Computed values

InCdGaF6 (No. 149), neutral point defect H_i, 27-atom simulation cell by PBEsol -> total spin magnetic moment of the cell 1 μ_B, largest local spin magnetic moment μ_spin 0.202 μ_B